DFT results

InAsO4 (I41/amd) | DFT-LDA (remark: doubtful: it includes the strain energy of another functional's geometry) | formation energy from the elements: -1.68 eV atom⁻¹; vs experiment: InAsO4 (phase not stated): formation enthalpy = -233.8 kcal/mol (298 K)
Mg3Cd2ZnS6 (P3m1) | DFT (r2SCAN) | formation energy from the elements: -1.26 eV atom⁻¹
HfWSe4 (C2/m) | r2SCAN+rVV10 | formation energy from the elements: -0.85 eV atom⁻¹
Pd3Zn (P-6m2) | MACE-MPA-0 (machine-learned potential) | formation energy from the elements: -0.25 eV atom⁻¹
AuB (P-3m1) | DFT (PBEsol) | formation energy from the elements: 0.46 eV atom⁻¹
CdHgZnSe3 (Cm) | PBEsol+D3(BJ) (remark: doubtful: it includes the strain energy of another functional's geometry) | formation energy from the elements: -0.39 eV atom⁻¹
TiVInC (P-6m2) | BLYP | formation energy from the elements: -0.52 eV atom⁻¹
KSO4 (P-1) | DFT-LDA (remark: doubtful: it includes the strain energy of another functional's geometry) | formation energy from the elements: -1.82 eV atom⁻¹; vs experiment: formation enthalpy = -1961.1 kJ/mol for K2S2O8
Mg2HfS3O (Cm) | hybrid DFT (HSE06) | formation energy from the elements: -1.88 eV atom⁻¹
TaZnAl2 (P4/mmm) | DFT (r2SCAN) | formation energy from the elements: -0.20 eV atom⁻¹
Cu3Al3SeS5 (P31m) | optB88-vdW (remark: doubtful: it includes the strain energy of another functional's geometry) | formation energy from the elements: -0.85 eV atom⁻¹
Ti4Zn (I4/mmm) | DFT (r2SCAN) | formation energy from the elements: -0.08 eV atom⁻¹
Y2RhSi (Amm2) | rev-vdW-DF2 | formation energy from the elements: -0.84 eV atom⁻¹
MgCd5ZnTe7 (R3m) | DFT (r2SCAN) | formation energy from the elements: -0.63 eV atom⁻¹
Cd2Zn2Se3Te (Cm) | PET-OMAD-S (machine-learned potential) | formation energy from the elements: -0.55 eV atom⁻¹
TiOsP (P-62m) | PET-MAD-S 1.6 (machine-learned potential) | formation energy from the elements: -0.92 eV atom⁻¹
Ir3CuAl4 (P4/mmm) | AM05 (remark: doubtful: it includes the strain energy of another functional's geometry) | formation energy from the elements: -0.73 eV atom⁻¹
BaAgAuTe2 (Cmme) | hybrid DFT (HSE06) | formation energy from the elements: -0.85 eV atom⁻¹
Ga2Se5 (C2/m) | HSE06+D3(BJ) | formation energy from the elements: -0.46 eV atom⁻¹
Sr2PdPtBi2 (Pc) | MACE-MPA-0 (machine-learned potential) | formation energy from the elements: -0.73 eV atom⁻¹
MgCu2SiSTe3 (Cm) | DFT (PBEsol) | formation energy from the elements: -0.34 eV atom⁻¹
NbWSi (Fmmm) | hybrid DFT (HSE06) | formation energy from the elements: -0.41 eV atom⁻¹
RbLi2As (R-3m) | PET-MAD-S 1.6 (machine-learned potential) | formation energy from the elements: -0.71 eV atom⁻¹
LaNbS4 (P2/c) | optB88-vdW (remark: doubtful: it includes the strain energy of another functional's geometry) | formation energy from the elements: -1.64 eV atom⁻¹
In5As3Sb2 (I-4m2) | PET-OMAD-S+D3(BJ) (machine-learned potential) | formation energy from the elements: -0.06 eV atom⁻¹
ReCrB2 (Amm2) | AM05 | formation energy from the elements: -0.42 eV atom⁻¹
Hf4Se4Te3S (P3m1) | r2SCAN+D3(BJ) | formation energy from the elements: -1.37 eV atom⁻¹
Ba4CuPdO6 (C2/m) | DFT (r2SCAN) | formation energy from the elements: -2.19 eV atom⁻¹
InAlBP3 (P3m1) | MACE-MPA-0 (machine-learned potential) | formation energy from the elements: -0.05 eV atom⁻¹
LaBi2O4Br (P4/mmm) | r2SCAN+D3(BJ) | formation energy from the elements: -2.20 eV atom⁻¹
Fe6MnPdB4 (Amm2) | r2SCAN+rVV10 | formation energy from the elements: -0.19 eV atom⁻¹
Hf3TiCN3 (Amm2) | hybrid DFT (HSE06) | formation energy from the elements: -1.61 eV atom⁻¹